Computed values

According to r2SCAN+rVV10, P-4m2 InGaSb2(112) [zincblende (110)] on F-43m InAs(110), fit 2 has an ideal work of separation of 1.29 J m⁻², a shortest interatomic distance across the interface of 2.47 Å and an interface dipole Δ of -0.08 eV.

At the HSE06 level, Al in place of Si at the interface of SiO2 on Si(001), model with a dimer (1.69×10¹⁴ per cm²) (remark: an idealized interface; this method failed its lab check) shows a dopant segregation energy (interface minus Si bulk) of -1.00 eV.